DFT-HSE06 gives N on Te's site in Cd3TeS2 (Fdd2) (remark: further charges may be stable) a trap level Et − Ev (0/−1) of 0.14 eV and a trap depth Ec − Et (0/−1) of 1.53 eV.
r2SCAN with HSE06 band edges predicts that S_N in Hf2N2S (Immm) has a trap level Et − Ev (+1/0) of 2.71 eV, a trap depth Ec − Et (+1/0) of 0.49 eV, a trap level Et − Ev (0/−1) of 2.76 eV, a trap depth Ec − Et (0/−1) of 0.45 eV, a trap level Et − Ev (−1/−2) of 2.85 eV and a trap depth Ec − Et (−1/−2) of 0.35 eV.
DFT-HSE06 gives W_Nb in Nb2Pd3Se8 (Pbam) (remark: further charges may be stable) a trap level Et − Ev (+1/0) of 0.87 eV and a trap depth Ec − Et (+1/0) of 0.14 eV.
r2SCAN+rVV10 with HSE06 band edges predicts that Se on Cd's site in MgCdSe2 (R3m) (remark: further charges may be stable) has a trap level Et − Ev (+2/+1) of 0.25 eV, a trap depth Ec − Et (+2/+1) of 2.06 eV, a trap level Et − Ev (+1/0) of 0.63 eV, a trap depth Ec − Et (+1/0) of 1.68 eV, a trap level Et − Ev (0/−2) of 1.76 eV and a trap depth Ec − Et (0/−2) of 0.55 eV.
DFT-r2SCAN gives neutral V_Gd in Gd2ReO5 (P4/n) (Gd-rich) a formation energy E_f of 10.70 eV.
DFT-r2SCAN predicts that a (103) slab of La2Mn2O3Se2 (I4/mmm) (terminated by a half layer of MnO, with Se beneath) has a site-projected magnetic moment of the outermost Mn atoms of 3.92 μ_B.
DFT-HSE06 predicts that a (001) slab of SrCaSn(PO4)2 (P2_1/m) (Sn-terminated, with O beneath, from the bulk band edges) has a VBM depth below vacuum of 6.47 eV.
r2SCAN+rVV10 with HSE06 band edges gives N_Se in 2H-WSe2 (in the growth regime where the defect forms most readily) a ΔHf (EF = E_VBM + Eg/2) of 0.99 eV.
r2SCAN with HSE06 band edges gives N_i in zircon-type HfSiO4 a number of unpaired electrons in the -3 charge state of 0.00.
DFT-r2SCAN predicts that a (100) slab of TiRu4Al3 (I4/mmm) (TiRu4Al3-terminated, with TiRu4Al3 beneath) has a mean in-plane tensile surface stress of 3.1 N/m.
DFT-r2SCAN predicts that the (001) surface of EuAuIn4 (Cmcm) (ending in half a plane of EuAuIn over In) has a mean in-plane tensile surface stress of 0.5 N/m.
r2SCAN+rVV10 with HSE06 band edges gives V_Mg in Mg2Cd3TeS4 (I-4m2) (remark: further charges may be stable) a trap level Et − Ev (−1/−2) of 0.54 eV and a trap depth Ec − Et (−1/−2) of 1.23 eV.
r2SCAN with HSE06 band edges gives interstitial H in YBO2Se (Cmc21) (in the growth that favours it most) a ΔHf (EF = E_VBM + Eg/2) of 1.11 eV.
r2SCAN with HSE06 band edges gives Al on Cu's site in CuAlGeS4 (I-4) a number of unpaired electrons in the +2 charge state of 0.00, a number of unpaired electrons in the +1 charge state of 1, a number of unpaired electrons in the 0 charge state of 0.00, a number of unpaired electrons in the -1 charge state of 1 and a number of unpaired electrons in the -2 charge state of 0.00.
DFT-r2SCAN predicts that a (0001) slab of ZnMoN2 (P6_3mc) (N-terminated, with Mo beneath) has an electron work function of 7.05 eV.
r2SCAN+rVV10 predicts that a (001) slab of Ag2In2TeS3 (C2) (S-terminated, with In beneath, from the bulk band edges) has an electron affinity χ of 5.25 eV.